According to r²SCAN, BiAg2KCl6 in R-3 has a density of 3.633 g/cm³, a mean distance to the nearest neighbour of 2.763 Å, a lattice constant a of 6.938 Å, a lattice constant c of 22.25 Å and a mean distance from Ag to its 3 nearest neighbours of 2.717 Å. At the HSE06 level, Mo2LaGe2C in P4/mmm shows a formation energy of -0.5 eV per atom. At the rMS-RPBEl level, Al3AuAg2Zr3 in P-62m shows a density of states within about 0.2 eV of the Fermi level of 0.565 states/eV per atom. According to BEEF-vdW, Au2Pd3V in Cmmm (on the lattice of TiPd3Au2) has a density of states within about 0.2 eV of the Fermi level of 0.955 states/eV per atom, a spin polarisation near the Fermi level of 59.13 % and a largest spin moment on one atom of 1.875 μB.